With DFT (r2SCAN), we obtain for amorphous La₂O₃ with one added Y atom (total charge +3, sample mean over the set of cells) (remark: a learned potential made the glass) a Bader charge of Y (at the start of migration) of 2.20 e, a net spin moment (at the start of migration) of 0.0 μB, a distance from Y to its nearest atom (at the start of migration) of 2.20 Å and a strain energy of the glass (at the start of migration) of 3.63 eV.
Calculations on a complex of Y on the Zr site and N on the O site (Y_{Zr}–N_{O}) in ordered Hf₀.₅Zr₀.₅O₂ in #7 (polar orthorhombic phase, Hf and Zr in alternate (001) planes, charge +2, on the O site with 2 Hf at 2.04 to 2.13 Å and 1 Zr at 2.17 Å, atom: Y with 7 O at 2.14 to 2.98 Å, part of the defect) with DFT (r2SCAN) yield a Bader charge of Y (ground state) of 2.24 e.
With DFT (r2SCAN), we obtain for Y migration by the vacancy mechanism in Ta2N in P-31m (on Ta's site, paired with a vacancy of Ta) a Bader charge of Y (at the transition state) of 1.50 e, a magnetic moment of Y (at the transition state) of 0 μB, a relaxation volume (at the transition state) of 6.3 Å³ and a shortest Y-N distance (at the transition state) of 2.24 Å.